formula  space group  case  method  remark  n$_{defect}$ for a 10% reduction in κ$_{L}$ at 300 K [per cm³]  n$_{defect}$ for a 50% reduction in κ$_{L}$ at 300 K [per cm³]
IGZO (ZnInGaO$_{4}$)  No. 160  arsenic atom occupying an oxygen lattice site, ordered cell, site: O (nearest neighbors 1 Ga, 3 Zn), charge state: -1, carrier scattering excluded, directional avg.  HSE06 (partly with r2SCAN force constants) + T-matrix and Boltzmann transport  the same calculation in r2SCAN missed its lab check on dopants that give free carriers; the defect's scattering is probably a little low; the change in the bonds probably reaches beyond the atoms calculated; the real, disordered material conducts heat much less well  1.5e+19  4.2e+20